Simulation summary

RPBE gives the (001) surface plane of tetragonal lanthanum iron silicide (LaFeSi) (P4/nmm, tetragonal) a ΔE_N (RPBE) of -0.81 eV.

RPBE gives an orthorhombic SnZnCu2Se2S2(100) slab (Fmm2, orthorhombic) a ΔE_N (RPBE) of 2.33 eV.

RPBE gives the (131) surface plane of orthorhombic samarium gallium antimonide (SmGaSb2) (C2221, orthorhombic) a ΔE_N (RPBE) of 0.53 eV.

RPBE predicts that the (113) surface plane of orthorhombic lanthanum copper silicide (LaCu5Si3) (Cmcm, orthorhombic) has a ΔE_N (RPBE) of -0.34 eV.

RPBE predicts that the (101) surface plane of orthorhombic erbium manganese germanide (ErMnGe) (Pnma, orthorhombic) has a ΔE_N (RPBE) of -1.67 eV.

RPBE gives hexagonal calcium ruthenium phosphide (CaRu6P4) (P-6m2, hexagonal) a ΔE_N (RPBE) of -1.20 eV.

RPBE predicts that the (010) surface of Ba4Ge2O (P21/m) (remark: relaxed again to a volume 8% larger than its try's) has a ΔE_N (RPBE) of -0.14 eV.

RPBE gives the (100) surface of Ba6Mg23 (Fm-3m) a ΔE_N (RPBE) of -0.97 eV.

RPBE predicts that orthorhombic Li-Tb-Sn compound Li4Tb3Sn4 (Immm, orthorhombic) (remark: −0.96 eV on another face) has a ΔE_N (RPBE) of -0.37 eV.

RPBE predicts that orthorhombic Hf3CN2 (Immm, orthorhombic) has a ΔE_N (RPBE) of 0.13 eV.

RPBE gives the (100) surface plane of cubic lanthanum magnesium oxide (La3MgO) (Pm-3m, cubic) a ΔE_N (RPBE) of -2.02 eV.

RPBE predicts that the (10-10) surface plane of hexagonal europium germanide (Eu3Ge5) (P-62m, hexagonal) has a ΔE_N (RPBE) of -0.10 eV.